Calculated properties

| formula | case | functional | remark | ΔE_ZPE (gas minus crystal) [kJ mol⁻¹] |
|---|---|---|---|---|
| solid C8H12Si (SMILES C=C[Si](C=C)(C=C)C=C) | molecular crystal, space group Pbca, 8 formula units per primitive cell | rev-vdW-DF2 | this method missed its lab check on differences between like compounds | -2.8 |
| solid Zn(C8H14NO2)2 (C8H14NO2 has SMILES CCCN=C(C)C=C([O-])OC) | molecular crystal, space group P-1, 2 formula units per primitive cell | rev-vdW-DF2 | this method missed its lab check on differences between like compounds | -3.3 |